Calculated properties

| compound | symmetry | system | functional | remark | result |
|---|---|---|---|---|---|
| a-InGaZnO (In:Ga:Zn = 4:1:1) | - | O atom (bonded to 3 In and 1 Ga; 2.64 Å from the defect) at an O vacancy holding one H (charge +1; as H on metal; the missing O was bonded to 2 In and 2 Ga; nearest metals Ga at 1.8 Å, Ga at 2.0 Å, In at 2.3 Å, In at 2.4 Å and Ga at 3.4 Å) | HSE06 on r2SCAN geometries | such values missed their lab check; a learned potential made the glass | C_Q (e²qQ/h) of ¹⁷O 3.48 MHz |
| HfSiO4 | I41/amd | Si on Hf's site next to interstitial H, charge +1, C1 symmetry, atom: the defect's H, with 1 O as neighbours | r2SCAN | - | d(H···O) to the closest acceptor that O–H points towards 1.75 Å; R(O···O) to the nearest acceptor faced by the O–H group 2.69 Å; donor–hydrogen–acceptor angle for O–H and the nearest acceptor it faces (O) 157 degrees |
| amorphous InGaZnO4 (cooled at 3 K/ps) | - | Zn atom (bonded to 4 O; 2.44 Å from the defect) at interstitial H (charge +1; as a hydroxyl; nearest metals Zn at 2.4 Å, Zn at 2.4 Å, In at 2.6 Å, Zn at 2.7 Å and In at 2.9 Å) | HSE06 on r2SCAN geometries | such values missed their lab check; a learned potential made the glass | ⁶⁷Zn quadrupole coupling constant (C_Q) -17.4 MHz |
| clean (110)-oriented RuAl surface | - | C atom (in C2H6Si; bonded to 3 H and Si; one of 2 alike) of reacted SiHMe3 (split into C2H6Si (on Ru), H (on Ru) and CH3 (on Ru)), coverage 1.00 × 10¹⁴ cm⁻² | r2SCAN ΔSCF on r2SCAN+rVV10 geometries | not checked against measurements; other products may be lower | core-level C 1s binding-energy shift (relative to C bonded to 3 H and Si in gaseous SiHMe3, after adding the adsorbate-free surface's work function) -1.67 eV; initial-state part of the C 1s shift (relative to C bonded to 3 H and Si in gaseous SiHMe3, after adding the adsorbate-free surface's work function) 0.56 eV; final-state (screening) part of the C 1s shift (relative to C bonded to 3 H and Si in gaseous SiHMe3, after adding the adsorbate-free surface's work function) -2.23 eV |
| Ga–Bi pair (neutral atoms, isolated) | - | minimum-energy electronic state among those found | scalar-relativistic r2SCAN | - | energy separation of the two lowest-lying electronic configurations found at an internuclear distance of 1.8 Å 0.95 eV; energy separation of the two lowest-lying electronic configurations found at an internuclear distance of 2 Å 0.19 eV; energy separation of the two lowest-lying electronic configurations found at an internuclear distance of 2.2 Å 0.39 eV; energy separation of the two lowest-lying electronic configurations found at an internuclear distance of 2.4 Å 0.43 eV |
| wurtzite GaN with Ca on 12.5% of the cation sites and compensating vacancies on 4.17% of the N sites | - | stress-free, one quasi-random Ga42Ca6N46 cell, single domain | r2SCAN | not checked against measurements; the gap is narrow, which makes responses unsure | e33 1.37 C m⁻²; e31 -0.68 C m⁻²; e15 -0.35 C m⁻²; piezoelectric modulus e31,f of a laterally clamped film -1.14 C m⁻² |
| gaseous CoI2⁻ | - | anion of: cobalt diiodide | ωB97M-V//ωB97X-D3(BJ) | - | GS spin multiplicity 3 |
| clean Mo(110) surface | - | one impact of a neutral 5 eV H atom, incidence: normal, aim offset: 0.1 Å from the highest Mo, impact parameters: 0.10 Å (Mo, top) and 1.47 Å (Mo, 2.1 Å below top), slab: 0 K, depth origin: highest host atom (negative = above) | r2SCAN molecular dynamics | one trajectory, not a mean; leaves out the loss to the electrons, which may be larger | slab KE at t = 10.5 fs 0.21 eV; slab KE at t = 56 fs 0.05 eV |
| PtSrGe | P213, #198 | geometry optimized at the r²SCAN level | r2SCAN+SOC | - | ρ₀ × λ, isotropic constant electron mean free path 42.6 ×10⁻¹⁶ Ω m² |
| amorphous Al2O3 with 7.2 OH/nm² | - | Mo(CO)6 adsorbed on a full inhibitor layer of bis(dimethylamino)dimethylsilane (bound by SiMe2(NMe2)2 + H* → SiC4H12N* + C2H7N; 1.8 per nm²), A = 1.11 nm² per cell | transition-state theory on optB88-vdW//r2SCAN+rVV10 | not checked against measurements; one patch of a glass that a learned potential made; the slab has a lower form; with estimated vibrations | k_B T² d ln k_des/dT for molecular desorption at 250 °C 0.60 eV; log10 of the rate coefficient for molecular desorption in s⁻¹ at 150 °C 9.3; log10 of the rate coefficient for molecular desorption in s⁻¹ at 250 °C 10.7; log10 of the rate coefficient for molecular desorption in s⁻¹ at 350 °C 11.6 |
| the gas-phase abstraction RuCl4 + H → RuCl3 + HCl | - | - | ωB97X-D3(BJ) | a ground state's spin is unsure | ΔS‡(298 K, 1 bar) relative to separated reactants on the doublet surface -87.0 J/(mol K); zero-point energy correction to the activation enthalpy from separated reactants (doublet pathway) 16.3 kJ mol⁻¹ |
| Cr on Mo's site in free-standing monolayer 2H-MoTe2 | - | - | HSE06 | a hybrid suits the metal reservoir poorly; a lower bound, as the guest's own compounds aren't counted; not checked against measurements | formation energy at q = 0 under molybdenum-rich conditions with body-centered cubic chromium as the Cr source 0.95 eV; formation energy at q = 0 under tellurium-rich conditions with body-centered cubic chromium as the Cr source -0.05 eV |
| gas-phase protolysis Si(CH3)3(N(CH3)2) + HCOOH → Si(CH3)3(OCHO) + HN(CH3)2 | - | - | ωB97M-V//ωB97X-D3(BJ) | - | Eckart-barrier tunneling enhancement factor at the highest saddle point at 100 °C 1; Eckart-barrier tunneling enhancement factor at the highest saddle point at 200 °C 1; Eckart-barrier tunneling enhancement factor at the highest saddle point at 300 °C 1; Eckart-barrier tunneling enhancement factor at the highest saddle point at 400 °C 1 |
| θ-TaN | - | nearest-neighbor V_{Ta}–In_{Ta} pair, at the energy minimum of the migration path | r2SCAN | a rival form or path lies close; not checked against measurements | defect relaxation volume 0.3 Å3 |
| amorphous In-Zn-O with In:Zn = 1:3 | - | O atom (bonded to 1 In and 3 Zn; 2.95 Å from the defect) at an O vacancy (charge +2; the missing O was bonded to 2 In and 1 Zn; nearest metals In at 2.3 Å, Zn at 2.3 Å, In at 2.7 Å, Zn at 2.8 Å and Zn at 2.9 Å) | HSE06 on r2SCAN geometries | such values missed their lab check; a learned potential made the glass | C_Q (e²qQ/h) of ¹⁷O 3.00 MHz |
| Ta on Hf's site in free-standing monolayer 1T-HfS2 | - | - | dielectric-dependent range-separated hybrid r2SCAN | a charge is only barely stable | charge state with the lowest formation energy at midgap E_F 1 e; highest accessible stable charge state q 1 e; lowest stable charge state -2 e |
| antipolar orthorhombic (Pbca) HfO2 with Ba on 3.12% of the cation sites and compensating vacancies on 1.56% of the O sites | - | clamped to the polar phase's (111) plane at +2% biaxial strain, in its own lowest orientation, one quasi-random Hf31BaO63 cell | PBEsol | not checked against measurements | shortest edge length of the pseudo-cubic unit cell 5.059 Å; median of the three pseudocubic lattice parameters 5.113 Å; largest of the three pseudocubic cell lengths 5.287 Å |
| amorphous HfO2 with 6.7 OH/nm² | - | reaction [C6H5S]* + HfCl4 → Cl* + [C6H5S]HfCl3 at a full inhibitor layer of benzenethiol (bound by PhSH + OH* → C6H5S* + H2O; 4.2 per nm²), less one molecule per cell,, A = 1.19 nm² per cell | rev-vdW-DF2//r2SCAN+rVV10 | not checked against measurements; from a constrained structure, not a true saddle; one patch of a glass that a learned potential made; the products lie above the transition state | E_TS − E(separated reactants) -0.59 eV |
| interstitial hydrogen close to the interface of amorphous Al2O3 with the (001) face of In2O3 in the bixbyite structure | - | 7.3 Å into the bixbyite In2O3 from interface 1, bonded to 1 O at charge +1, bonded to 2 In at charge -1 | HSE06 | one site in one model; one charge is only metastable; its depth differs with its charge; this method missed its lab check; includes rebonding | vertical level above valence band of bixbyite In2O3 (charge 0 to +1) 0.33 eV; relaxation energy after the vertical transition from charge 0 to +1 5.08 eV; ΔQ (+1/0) 5.7 amu^½ Å |
| Ta-doped 2H-WS2 (P63/mmc, 12.5% of W sites substituted, 2.3×10²¹ cm⁻³) | - | non-SOC calculation, bulk layered phase, ordered array of charge-neutral dopants, undoped lattice constants from r2SCAN+rVV10 | r2SCAN on r2SCAN+rVV10 geometries | the same calculation in HSE06 missed its lab check | rigid-band c-axis hole optical mass of the dopant-free host at the same carrier concentration 1.12 m_0; Drude optical mass transverse to c for the rigid valence bands of the undoped host with the same number of holes 0.761 m_0 |
| amorphous Si2N2O | - | reaction Si-O + HBr → Si-Br + H-O of one molecule with one Si-O bond, at one 1.62 Å bond picked for a low transition state, with the attacked Si bonded to 2 O and 2 N, and the leaving O to 2 Si at an angle of 120° to the bond | r2SCAN+rVV10 | a learned potential made the glass; the attacked bond doesn't fully break | zero-point energy correction to the reaction energy (relative to the free gas and the empty glass) 0.13 eV |
| gas-phase protolysis Ni(CH2CHCH2)Cp + HCOOH → Ni(CH2CHCH2)(HCOO) + CpH | - | - | r2SCAN-D4//ωB97X-D3(BJ) | the same calculation in ωB97M-V missed its lab check on activation energies; part of the path wasn't followed, so the barrier may be higher | ΔH‡ (298 K, singlet path, vs. separated reactants) 40.4 kJ mol⁻¹ |
| a-InGaZnO (In:Ga:Zn = 1:4:1) | - | hydroxyl's O at interstitial H (charge -1; with two electrons trapped on metals) | r2SCAN | such values missed their lab check; a learned potential made the glass; some sites may ionize in a larger cell; some sites include a lasting rearrangement of the glass; most sites are probably less stable than at charge +1 | 8-site mean of the magnitude of C_Q = eQV_zz/h for O-17 5.98 MHz; ¹⁷O NMR quadrupolar coupling magnitude abs(C_Q), lowest of 8 sites 4.54 MHz; largest absolute ¹⁷O quadrupole coupling constant C_Q among 8 sites 7.61 MHz; ¹⁷O NQCC (C_Q) magnitude scatter (1σ, N = 8 sites) 1.11 MHz |
| Co single atom + 2 V_Se2 (adjacent columns) in free-standing 1H-MoSe2 monolayer | - | - | HSE06+rVV10 on r2SCAN+rVV10 geometries | not checked against measurements; assumes that the spin changes freely; leaving the opening costs more | ΔE‡ for passage through the sheet, relative to the landing site 1.85 eV; through-plane migration barrier across the sheet from the deepest site 1.67 eV |
| an extra Cu atom in amorphous La2Hf2O7 | - | charge 0, mean over cells | r2SCAN | a learned potential made the glass; charge or spin leaves the guest in some cells | Bader charge of Cu at the migration saddle point 0.48 e; total magnetic moment at the transition state of migration 1 μB; distance between Cu and the closest neighboring atom in the activated state of migration 1.81 Å; strain energy of the amorphous host at the migration saddle point 1.84 eV |
| bare Ru(0001) | - | reaction [C4H9S]* + RuCp2 → C5H5* + [C4H9S]Ru(C5H5) (RuCp2 = bis(cyclopentadienyl)ruthenium) at a full inhibitor layer of butanethiol (bound by BuSH → C4H9S* + ½ H2; 5.7 per nm²), 1.57 nm² cell | r2SCAN+rVV10 | not checked against measurements; a higher saddle may lie on the way; an inhibitor lifts off the surface, over an unknown barrier; from a constrained structure, not a true saddle; includes a rearrangement of the surface; the top may be a constrained point on the way into the layer | E_TS − E(separated reactants) 3.68 eV; activation energy E_a referenced to the adsorbed state 4.19 eV |
| NiSi2 | Fm-3m, #225 | carbon atoms randomly occupying silicon lattice sites, concentration 18% on the silicon sublattice, 12.1 per 100 sites overall | PBEsol | the lattice partly rebuilt itself on relaxing; a cell changed shape, which a film might not allow; not fully relaxed | atomic RMSD from ideal lattice sites 0.67 Å; largest principal strain against the perfect crystal at equal volume (in any cell, uncertain by up to 2 points) 5.0 % |
| gas-phase reaction Zr(NHMe)(NMe2)3 → ZrH(NMe2)3 + HN=CH2 | - | - | transition-state theory on ωB97M-V//PBE0-D3(BJ) | not checked against measurements; the saddle lies below the separated products | log10 of the high-pressure-limit rate constant in s⁻¹ at 200 °C -6.7; log10 of the high-pressure-limit rate constant in s⁻¹ at 300 °C -3.3; log10 of the high-pressure-limit rate constant in s⁻¹ at 400 °C -0.9 |
| amorphous In-Zn-O with In:Zn = 1:2 | - | In atom (neighbours O at 2.18, 2.21, 2.24 and 2.36 Å; H at 2.04 Å; nearest metal Zn at 2.98 Å; 2.04 Å from the defect) with the most spin in its sphere at an O vacancy holding one H (charge 0; as H on metal; the missing O was bonded to 1 In and 2 Zn; nearest metals Zn at 1.8 Å, Zn at 2.0 Å, In at 2.1 Å, In at 3.2 Å and Zn at 3.3 Å) | HSE06 on r2SCAN geometries | not checked against measurements; a learned potential made the glass; it may ionize in a larger cell; this method's Ga and In couplings were 30 to 70% too small in two measured radicals; the isotropic part lacks core polarization; this form is never the stable one in HSE06 | isotropic hyperfine interaction with the indium-115 nucleus 2635 MHz; ¹¹⁵In hyperfine interaction along the principal axis of weakest coupling 2584 MHz; intermediate-magnitude principal value of the ¹¹⁵In hyperfine tensor 2589 MHz; A_max(¹¹⁵In) (hyperfine principal value of largest magnitude) 2732 MHz |
| gaseous BeCl2⁺ | - | doublet, cation of: beryllium dichloride | ωB97X-D3(BJ) | - | smallest beryllium–chlorine internuclear separation (central atom to ligand) 1.759 Å; maximum centre-to-ligand Be–Cl distance 1.933 Å; ∠Cl–Be–Cl 180 degrees |
| single-layer BN stacked on polar single-layer Al2Se3 with the α-In2Se3 structure | - | √7×√7 on √3×√3 cells, rotated by 11°, the polar layer strained to fit, the polar layer's dipole towards BN, which lies on its fourfold side | rev-vdW-DF2 | not checked against measurements | energy per unit area required to separate the layers 15.01 meV/Å²; interlayer spacing d (between the facing atomic planes) 3.480 Å; electrostatic potential difference (top vacuum minus bottom vacuum) 1.826 V |
| bare (0001) face of beta-Si3N4 | - | C atom (in CH3; bonded to 3 H, and to Si of the surface; one of 3 alike) of reacted GaMe3 (split into Ga (on N) and 3 × CH3 (on Si)), coverage 0.67 × 10¹⁴ cm⁻² | PBEsol ΔSCF on r2SCAN+rVV10 geometries | its lab check passed, but had no case like this; the surface is metastable, as it has a lower form; other products may be lower | C 1s XPS binding energy referred to the vacuum level of the surface before adsorption and calibrated to a single measured peak 289.49 eV |